Calculated properties

crystal; space group; system; method; remark; average electron effective mass [m_0]
BeNaP; P-6m2; -; DFT (PBEsol); -; 0.39
CdAtCl; C2; -; DFT (r2SCAN); -; 0.33
ordered MgBr0.5I1.5; Pm; freestanding sheet, 1 ML; r2SCAN+D3(BJ); doubtful; 0.41
HgCd2SnS4; I-4; -; DFT-LDA; -; 0.34
ordered GaTe0.625S0.375; Pm; -; rev-vdW-DF2; -; 0.13
Al2GaAs3; Cmc21; -; DFT-LDA; -; 0.28
ordered PbS0.2Se0.4Te0.4; C2/m; -; HSEsol; doubtful; 0.16
PdRb2SSe; Cmc21; -; DFT (r2SCAN); -; 0.75